Simulation summary

Calculations on the reaction Ru(tmm)(CO)3 → Ru(tmm)(CO)2* + CO* (Ru(tmm)(CO)3 = tricarbonyl(trimethylenemethane)ruthenium) at a full inhibitor layer of ethanethiol (bound by EtSH → C2H5S* + ½ H2; 6.3 per nm²), less one molecule per cell, on bare ruthenium(0001) (1.57 nm² cell) with rev-vdW-DF2//r2SCAN+rVV10 (remark: not checked against measurements; a spectator ligand has slipped on or left its metal; the inhibitors move aside, over an unknown barrier) yield a reaction energy (from the separated reactants to the adsorbed products) of 0.46 eV.
With optB88-vdW//r2SCAN+rVV10, we obtain for the reaction Ru(tmm)(CO)3 → Ru(tmm)(CO)2* + CO (Ru(tmm)(CO)3 = tricarbonyl(trimethylenemethane)ruthenium) at a full inhibitor layer of HCOOH (bound by HCOOH + OH* → CHO2* + H2O; 1.4 per nm²) on methyl-terminated amorphous SiO2 with residual OH (2.8 Si-CH3 and 1.4 OH per nm²), a model of SiOCH (1.45 nm² cell) (remark: not checked against measurements; one patch of a glass that a learned potential made; the slab may have a lower form) a reaction energy (from the separated reactants to the adsorbed products) of 0.68 eV and a reaction energy (from the separated reactants to the separated products) of 0.99 eV.
Calculations on AlH3Cl* → AlH2Cl* + H* on Mo(110) with RPBE//rev-vdW-DF2 (remark: this method puts whole depositions too far uphill; a bond is so stretched that an adsorbate may be little more than its pieces) yield a reaction energy (each species adsorbed separately) of -0.54 eV.